Formula & System & Functional & Remark & Ionization potential [eV] \\
\hline
HfPtSe₃Te & 2D slab, +0.8% biaxial strain in its plane & DFT-LDA & doubtful & 4.74 \\
BiInSe₂Te & 2D slab, +0.5% biaxial strain in its plane & revPBE+D3 & doubtful & 5.71 \\
GeSe & sheet, +4.8% uniaxial strain along a shortest lattice vector, other dimensions held & HSEsol & - & 5.00 \\
WMoSe4 & sheet & PBE+SOC & - & 5.08 \\